Compound  Symmetry  Theory  Result  experiment
Al2NP  P3m1  PET-OMAD-S (machine-learned potential)  VRH shear modulus G 45.13 GPa; polycrystalline Young's modulus (Hill) 119.3 GPa; elastic stiffness constant C11 166.3 GPa; elastic stiffness constant C12 76.54 GPa; elastic stiffness constant C13 66.80 GPa; elastic stiffness constant C33 264.3 GPa  -
metacinnabar (HgS)  -  GGA-PBEsol  VRH shear modulus G 15.55 GPa; polycrystalline Young's modulus (Hill) 42.95 GPa; elastic stiffness constant C11 70.85 GPa; elastic stiffness constant C12 54.79 GPa; elastic stiffness constant C44 24.16 GPa; polycrystalline Poisson's ratio ν (Hill average) 0.381  C11 81.3 GPa (β, 300 K), C12 62.2 GPa (β, 300 K), C44 26.4 GPa (β, 300 K)
ordered CdTe0.25Se0.75  Cm  PET-OMAD-S (machine-learned potential)  VRH shear modulus G 14.18 GPa; polycrystalline Young's modulus (Hill) 38.70 GPa; frequency of the highest optical mode at Γ in the computed cell 179.6 1/cm; mixing energy relative to CdSe and CdTe in the P63mc structure 12.23 meV per atom; polycrystalline Poisson's ratio ν (Hill average) 0.364; longitudinal wave velocity of the polycrystalline aggregate 3.410 km/s  -
HgZn2Te3  I-4m2  PET-OMat-S (machine-learned potential)  VRH shear modulus G 18.41 GPa; polycrystalline Young's modulus (Hill) 47.71 GPa; elastic stiffness constant C11 67.92 GPa; elastic stiffness constant C12 17.45 GPa; elastic stiffness constant C13 31.66 GPa; elastic stiffness constant C33 53.48 GPa  -
Ga2SbP  P-4m2  GGA-PBEsol  VRH shear modulus G 38.40 GPa; polycrystalline Young's modulus (Hill) 96.13 GPa; frequency of the highest optical mode at Γ in the computed cell 321.6 1/cm; mixing energy relative to GaSb and GaP in the F-43m structure 72.14 meV per atom; polycrystalline Poisson's ratio ν (Hill average) 0.252; longitudinal wave velocity of the polycrystalline aggregate 4.792 km/s  -
B1 KH  -  LDA  VRH shear modulus G 12.60 GPa; polycrystalline Young's modulus (Hill) 30.50 GPa; elastic stiffness constant C11 39.86 GPa; elastic stiffness constant C12 6.41 GPa; elastic stiffness constant C44 10.41 GPa; frequency of the highest optical mode at Γ in the computed cell 684.7 1/cm  -
TiPtCoAl  P4mm  PET-OMat-S (machine-learned potential)  VRH shear modulus G 47.57 GPa; polycrystalline Young's modulus (Hill) 128.9 GPa; elastic stiffness constant C11 176.0 GPa; elastic stiffness constant C12 125.2 GPa; elastic stiffness constant C13 139.1 GPa; elastic stiffness constant C33 180.3 GPa  -
ordered Hf0.5Zr0.25Ti0.25N  P4mm  SevenNet-l3i5 (machine-learned potential)  VRH shear modulus G 123.2 GPa; polycrystalline Young's modulus (Hill) 319.2 GPa; elastic stiffness constant C11 418.4 GPa; elastic stiffness constant C12 214.8 GPa; elastic stiffness constant C13 150.6 GPa; elastic stiffness constant C33 475.3 GPa  -